At the r2SCAN+rVV10 level, TiSeTe (C2/m, no. 12) shows an average distance from the Ti site to its 6 nearest neighbors of 2.659 Å.

According to rVV10, ZrTi₂S₂Se₄ (C2, no. 5) has an average distance from the Ti site to its 6 nearest neighbors of 2.554 Å.

According to r2SCAN, Na₂Li₂TiO₄ (C2/m, no. 12) has an average distance from the Ti site to its 6 nearest neighbors of 2.008 Å.

According to r2SCAN, TiGe₃O₈ (C2/m, no. 12) has an average distance from the Ti site to its 6 nearest neighbors of 1.947 Å.

At the r2SCAN level, TiSi3O8 (P2/m) shows an average distance from the Ti site to its 6 nearest neighbors of 1.930 Å.

At the r2SCAN level, TiO₂ (titanium dioxide) (C2/m, no. 12) shows an average distance from the Ti site to its 6 nearest neighbors of 1.957 Å.

At the r2SCAN+D3(BJ) level, Ti₂MoS₅Se (Cm, no. 8) shows an average distance from the Ti site to its 6 nearest neighbors of 2.439 Å.

According to r2SCAN, Ta₂TiN₃ (Cm, no. 8) has an average distance from the Ti site to its 6 nearest neighbors of 2.199 Å.

According to HSE06, K2Li2TiSe4 (C2/m) has an average distance from the Ti site to its 6 nearest neighbors of 2.625 Å.

At the r2SCAN level, Mg2TiO4 (C2/m) shows an average distance from the Ti site to its 6 nearest neighbors of 1.994 Å.

At the PBEsol level, TiSnSe2Te2 (C2/m) shows an average distance from the Ti site to its 6 nearest neighbors of 2.626 Å.